Simulation summary

According to r2SCAN on HSE06 geometries, the point defect Pt_Mg in periclase (MgO) (charge 0, spin 1, about Oh symmetry, nucleus: Mg with 6 O at 2.02 to 2.11 Å, 4.25 Å from the atom with the most spin, mean of 6 alike) (remark: the isotropic part lacks core polarization) has an isotropic part of the ²⁵Mg hyperfine tensor of -2.39 MHz and a ²⁵Mg axial hyperfine parameter b (A∥ = a + 2b) of -0.27 MHz.